{"compound": "Co15Ni2Sn", "space_group": "P4/nmm", "method": "DFT (r2SCAN)", "shear modulus [GPa]": 93, "Young's modulus [GPa]": 242}
{"compound": "Hf5Ta2W2C9", "space_group": "P-3m1", "method": "DFT (r2SCAN)", "shear modulus [GPa]": 216, "Young's modulus [GPa]": 523}
{"compound": "Sc3Hg2N2", "space_group": "R-3m", "method": "DFT (r2SCAN)", "shear modulus [GPa]": 58, "Young's modulus [GPa]": 148}
{"compound": "ScTi3C3N", "space_group": "P4/nmm", "method": "DFT (r2SCAN)", "shear modulus [GPa]": 187, "Young's modulus [GPa]": 448}
{"compound": "NiTi(PO4)2", "space_group": "P2_1/m", "method": "r2SCAN+U", "shear modulus [GPa]": 53, "Young's modulus [GPa]": 126}
{"compound": "Ba5Ag2As2S", "space_group": "C2/m", "method": "r2SCAN+rVV10", "shear modulus [GPa]": 13, "Young's modulus [GPa]": 35}
{"compound": "TaRe4N3", "space_group": "P-6m2", "method": "DFT (r2SCAN)", "shear modulus [GPa]": 222, "Young's modulus [GPa]": 561}
{"compound": "Cd2SF2", "space_group": "P-3m1", "method": "r2SCAN+rVV10", "shear modulus [GPa]": 36, "Young's modulus [GPa]": 97}
{"compound": "Rh2WO6", "space_group": "P-31m", "method": "DFT (PBEsol)", "shear modulus [GPa]": 111, "Young's modulus [GPa]": 292}
{"compound": "LiLa2FeO6", "space_group": "Pmna", "method": "r2SCAN+U", "shear modulus [GPa]": 64, "Young's modulus [GPa]": 164}
{"compound": "MoAs2S", "space_group": "P-1", "method": "DFT (r2SCAN)", "shear modulus [GPa]": 38, "Young's modulus [GPa]": 96}
{"compound": "GdHf16(PN4)(CN2)9N14", "space_group": "P3", "method": "DFT (r2SCAN)", "shear modulus [GPa]": 34, "Young's modulus [GPa]": 95}
{"compound": "NaSr4GeSe4", "space_group": "P-4", "method": "DFT (r2SCAN)", "shear modulus [GPa]": 21, "Young's modulus [GPa]": 53}
{"compound": "Mg2AsN3", "space_group": "Cmc2_1", "method": "DFT (r2SCAN)", "shear modulus [GPa]": 77, "Young's modulus [GPa]": 196}
{"compound": "TaNbC", "space_group": "P3m1", "method": "DFT (PBEsol)", "shear modulus [GPa]": 119, "Young's modulus [GPa]": 308}
{"compound": "ScTa2AlB4", "space_group": "P6_3/mmc", "method": "DFT (r2SCAN)", "shear modulus [GPa]": 189, "Young's modulus [GPa]": 439}
{"compound": "K2Th2O5", "space_group": "C2/m", "method": "DFT (PBEsol)", "shear modulus [GPa]": 25, "Young's modulus [GPa]": 65}
{"compound": "PdSc4Ge3O14", "space_group": "R-3m", "method": "DFT (r2SCAN)", "shear modulus [GPa]": 130, "Young's modulus [GPa]": 329}
{"compound": "ZnIn3Al3SnN8", "space_group": "P1", "method": "r2SCAN+rVV10", "shear modulus [GPa]": 83, "Young's modulus [GPa]": 213}
{"compound": "Al5C3N", "space_group": "P6_3/mmc", "method": "r2SCAN+rVV10", "shear modulus [GPa]": 125, "Young's modulus [GPa]": 304}
{"compound": "CuAlBPN4", "space_group": "I-4", "method": "r2SCAN+rVV10", "shear modulus [GPa]": 162, "Young's modulus [GPa]": 406}
{"compound": "BeInAl2AsSe4", "space_group": "P1", "method": "r2SCAN+rVV10", "shear modulus [GPa]": 29, "Young's modulus [GPa]": 73}
{"compound": "ScTiNi2Pt4", "space_group": "I4/mmm", "method": "DFT (r2SCAN)", "shear modulus [GPa]": 107, "Young's modulus [GPa]": 277}
{"compound": "Hf3Si3As2Te", "space_group": "Pnma", "method": "DFT (r2SCAN)", "shear modulus [GPa]": 85, "Young's modulus [GPa]": 206}